Calculated properties

| compound | symmetry | system | method | cell volume per atom [Å³ per atom] |
|---|---|---|---|---|
| Sr2HfTiO6 | P4/mmm | - | PET-OMAD-S (machine-learned potential) | 12.8 |
| WS3 (tungsten trisulfide) | Imma | +2% biaxial strain parallel to (010) | PET-OMat-S (machine-learned potential) | 20.8 |